r2SCAN meta-GGA predicts that Sr₂Sb₂O₅ in Pnma, No. 62 (temperature: 300 K) has a cutoff frequency for 50% of the phonon heat transport in 100 nm grains of 48 cm-1 and a cutoff frequency for 90% of the phonon heat transport in 100 nm grains of 170 cm-1.

r2SCAN meta-GGA predicts that MnP-type ZrTe in Pnma, No. 62 has a resistivity temperature coefficient α at 300 K of 0.36 % per K, a 77 K resistivity of 14 uOhm cm, a ρ_wire (8 nm, 300 K, best of three axes) of 100 uOhm cm, a 300 K current-weighted mean free path of conduction electrons of 6.1 nm, a τ_Drude (300 K) of 15 fs and an electronic thermal conductivity from the Wiedemann–Franz law at 300 K of 9.1 W m-1 K-1.